Relaxed structures from a DFT study of an N dangling bond (backed by two Si) near the interface of Si2N2O on Si(001)

They can include metastable forms and reference structures, such as a clean host or a free molecule. Learned potentials proposed many of the starting structures, and made any amorphous part.

A reaction's end (H9N50O25Si161, net moment 1 μB), relaxed in HSE06:
245
Lattice="11.5491 0 0 0 11.5491 0 -0.0578 0.2343 28.0609" pbc="T T T"
O 7.337 7.472 0.104
N 11.331 0.213 0.177
N 3.504 3.322 0.373
Si 9.502 3.919 0.745
Si 6.535 11.491 0.683
Si 1.383 0.326 0.9
Si 5.097 3.692 0.947
Si 5.876 7.63 0.864
Si 1.359 7.76 0.913
Si 9.703 0.1 0.991
Si 10.473 7.807 1.017
Si 2.081 4.015 1.148
Si 1.892 9.801 2.047
Si 5.814 1.806 2.127
Si 9.619 5.873 2.105
Si 5.954 9.645 2.1
Si 5.575 5.712 2.198
Si 9.532 2.062 2.26
Si 9.755 9.68 2.265
Si 1.672 2.081 2.418
Si 1.918 5.976 2.372
Si 3.893 9.756 3.383
Si 3.805 1.914 3.494
Si 7.635 5.816 3.458
Si 7.628 1.989 3.601
Si 11.473 5.775 3.61
Si 7.778 9.618 3.574
Si 0.091 9.747 3.626
Si 3.819 5.93 3.701
Si 11.362 2.042 3.752
Si 3.823 0.043 4.892
Si 3.828 3.879 4.873
Si 7.667 3.938 4.904
Si 7.676 7.706 4.92
Si 11.53 7.765 4.925
Si 3.86 7.899 4.922
Si 7.694 11.58 4.916
Si 11.51 0.075 5.02
Si 11.475 3.946 5.058
Si 1.922 0.071 6.302
Si 5.753 0.061 6.26
Si 1.926 3.894 6.277
Si 5.738 3.937 6.254
Si 9.537 3.937 6.343
Si 9.598 7.75 6.302
Si 1.919 7.787 6.279
Si 5.762 7.804 6.306
Si 9.574 11.595 6.339
Si 5.755 2.01 7.613
Si 1.935 5.827 7.615
Si 5.729 5.842 7.64
Si 1.918 1.997 7.657
Si 9.574 1.995 7.669
Si 9.58 5.841 7.694
Si 1.893 9.7 7.661
Si 5.756 9.726 7.668
Si 9.57 9.676 7.688
Si 3.842 2.024 8.997
Si 7.65 2.007 9.017
Si 11.523 2.001 8.998
Si 0.005 5.8 8.983
Si 3.817 5.818 9.016
Si 7.643 5.834 9.03
Si 3.823 9.717 9.023
Si 11.523 9.692 9.023
Si 7.652 9.723 9.057
Si -0.002 7.722 10.32
Si 3.819 7.756 10.331
Si 3.83 0.128 10.369
Si 7.653 0.12 10.41
Si 11.524 0.095 10.364
Si -0.012 3.9 10.398
Si 3.81 3.906 10.419
Si 7.655 3.903 10.415
Si 7.637 7.766 10.359
Si 9.608 7.729 11.634
Si 9.607 0.107 11.728
Si 1.904 0.166 11.722
Si 5.713 7.728 11.707
Si 1.91 7.759 11.691
Si 5.72 0.13 11.775
Si 1.886 3.9 11.815
Si 5.726 3.884 11.793
Si 9.606 3.895 11.764
Si 1.898 9.742 12.949
Si 9.62 9.655 12.945
Si 5.686 9.677 12.986
Si 5.739 5.82 13.113
Si 1.913 5.875 13.112
Si 9.568 5.862 13.057
Si 9.65 1.983 13.178
Si 1.879 1.997 13.26
Si 5.712 2.013 13.255
Si 7.661 9.541 14.198
Si 3.762 9.697 14.336
Si -0.006 9.827 14.276
Si 11.486 5.998 14.387
Si 7.726 1.944 14.525
Si 3.842 5.806 14.504
Si 7.669 5.782 14.465
Si 3.778 1.986 14.704
Si 11.508 2.042 14.692
Si 7.649 11.367 15.582
Si 3.763 7.805 15.72
Si 7.591 7.754 15.729
Si -0.032 8.003 15.668
Si -0.011 4.197 15.846
Si 7.809 3.896 15.898
Si 3.785 11.439 15.904
Si 11.432 11.492 15.938
Si 3.792 4.007 16.074
Si 9.544 8.231 16.91
Si 5.835 10.686 16.882
Si 1.841 7.869 17.086
Si 5.643 8.175 17.054
Si 5.88 3.669 17.215
Si 9.355 11.121 17.153
Si 9.722 4.436 17.313
Si 1.787 4.652 17.323
Si 1.821 11.102 17.261
O 9.276 1.01 17.98
N 1.674 6.308 18.031
N 1.898 9.446 17.984
N 9.095 9.6 18.045
N 6.067 2.191 18.245
H 10.058 3.363 18.269
O 5.317 7.26 18.419
O 1.494 3.502 18.476
Si 9.763 6.598 18.468
N 1.933 0.659 18.605
N 6.286 4.689 18.613
Si 6.146 0.492 18.709
N 8.261 7.175 19.101
Si 1.729 2.21 19.412
Si 5.491 5.976 19.417
Si 8.835 1.456 19.462
Si 6.626 3.257 19.485
Si 8.298 8.871 19.477
N 11.013 7.056 19.649
N 4.851 11.212 19.589
Si 3.313 0.345 19.707
Si 1.106 6.561 19.687
Si 1.658 9.454 19.689
N 7.491 0.469 19.851
N 8.234 3.019 19.923
H 7.898 6.697 19.919
O 6.808 9.394 19.925
N 3.367 2.053 19.962
N 4.099 5.135 19.996
O 0.086 9.66 20.041
N 2.104 7.909 20.343
O 10.114 1.17 20.414
N 2.53 10.626 20.609
Si 4.111 3.417 20.656
Si 10.838 8.415 20.724
Si 5.505 10.018 20.742
O 5.703 3.121 20.829
N 1.333 5.316 20.786
O 6.256 6.477 20.823
N 0.802 2.497 20.919
N 9.226 8.839 20.941
Si 2.991 5.475 21.242
N 4.725 8.595 21.432
Si 7.485 0.336 21.571
Si 10.837 2.066 21.554
Si 8.416 3.273 21.634
O 10.028 3.483 21.767
Si 1.335 3.9 21.785
Si 3.077 8.133 21.806
N 3.051 3.88 21.874
N 6.013 11.145 21.976
H 7.701 4.465 22.07
Si 5.907 7.456 22.102
O 11.501 8.183 22.191
Si 2.424 10.775 22.283
N 7.99 1.787 22.417
N 8.689 11.016 22.381
N 3.064 6.584 22.513
Si 8.678 9.329 22.488
N 7.17 8.479 22.739
O 3.609 11.72 22.744
O 1.081 11.432 22.84
N 2.579 9.254 22.988
Si 5.132 0.329 23.221
N 10.77 1.399 23.164
N 5.162 2.039 23.39
H 6.034 2.546 23.373
N 0.793 4.254 23.438
Si 9.076 0.806 23.453
N 5.383 6.393 23.469
H 6.79 8.798 23.63
Si 11.079 8.074 23.751
Si 0.822 1.093 23.883
O 7.945 6.04 23.875
N 9.723 9.133 23.918
N 2.198 2.136 23.966
Si 3.775 5.981 23.99
N 10.522 6.496 23.961
H 9.294 2.297 24.279
Si 3.87 2.614 24.307
N 3.488 4.324 24.442
Si 11.316 5.101 24.432
Si 6.525 5.976 24.622
Si 2.175 9.354 24.643
Si 1.885 3.689 24.679
Si 9.201 5.936 24.842
N 0.865 8.208 24.846
N 5.41 11.368 24.82
H 1.74 10.687 24.942
N 8.502 11.568 24.939
N 9.881 4.353 25.048
H 5.216 10.426 25.128
O 6.545 4.49 25.266
Si 9.201 10.043 25.286
O 0.537 0.731 25.439
N 3.203 6.801 25.403
O 3.429 9.309 25.745
O 6.437 7.136 25.767
N 0.692 5.516 25.868
Si 1.509 6.982 25.872
N 4.125 2.083 25.974
Si 5.421 0.987 26.073
O 8.095 9.187 26.129
N 6.865 1.966 26.167
N 1.633 3.236 26.345
O 8.902 6.676 26.255
O 10.415 10.491 26.283
Si 8.251 0.98 26.397
N 9.792 1.74 26.387
Si 9.764 3.439 26.484
Si 10.976 0.471 26.553
Si 6.879 3.631 26.625
Si 7.697 7.708 26.612
Si 3.535 7.955 26.652
Si 2.941 2.431 27.154
Si 0.804 4.417 27.265
N 8.375 3.89 27.393
N 1.977 7.667 27.393
O 5.451 11.671 27.464
O 5.793 4.23 27.618
N 10.794 4.001 27.719
O 4.699 8.024 27.734
H 10.005 8.17 27.668
O 2.402 1.012 27.796
N 8.136 0.288 28.029
